Simulation summary

According to r2SCAN, Na2 Se4 Sn1 Zn1 (I$\bar{4}$2m, tetragonal) (under 4 GPa pressure) has an effective mass of electrons of 0.43 m_0.
At the TM level, S2 Se2 Te2 Zr3 (P$\bar{3}$m1, trigonal) (P$\bar{3}$m1 ordering, 17% unlike pairs) shows a theoretical energy gap of 0.0 eV.
According to PBEsol, Bi1 Na1 O6 Sn2 (P4/mmm, tetragonal) has a heat of formation of -1.5 eV per atom.
According to HSE06, PuRh2Si2 (I4/mmm) (+2% biaxial strain in the (100) plane) (remark: not the ground state) has a total magnetic moment per atom of 1.1 μB/atom.